CdB2O4 (Cccm, orthorhombic), +1.6% uniaxial strain along [100], other dimensions held / DFT-PBEsol (remark: without LO-TO splitting) / highest phonon wavenumber at q = 0 (without LO–TO splitting): 1182 cm-1
IrRhP2S2 (P2_1, monoclinic) / hybrid DFT (HSE06) / volume per atom: 14.9 Å^3/atom
ScZrN (scandium zirconium nitride) (P-6m2, hexagonal), -0.75% biaxial strain in the (11-20) plane / PET-MAD-S 1.6 (machine-learned potential) / elastic strain energy: 1.577 meV/atom / average in-plane stress (σ_xx + σ_yy)/2 (tensile > 0): -2.083 GPa
Sc3ZnS (scandium zinc sulfide) (Pm-3m, cubic) / TASK / electronic DOS in a window of about ±0.2 eV centered on the Fermi energy: 0.370 states/eV per atom
intermetallic SrAuNiZn (R3m, rhombohedral) / MACE-MPA-0 (machine-learned potential) / Hill shear modulus: 16.29 GPa / modulus of elasticity (Hill average): 44.16 GPa / C11: 109.3 GPa / C12: 66.18 GPa / C13: 18.16 GPa / C33: 67.56 GPa
BiSbS2F2 (Pmn2_1, orthorhombic) / SevenNet-l3i5+D3(BJ) (machine-learned potential) / volume per atom: 18.4 Å^3/atom
Ni5Pb (Cmmm) / DFT (r2SCAN) / volume per atom: 12.4 Å^3/atom
AgIn (Amm2) / DFT-PBEsol / formation energy from the elements: 0.01 eV per atom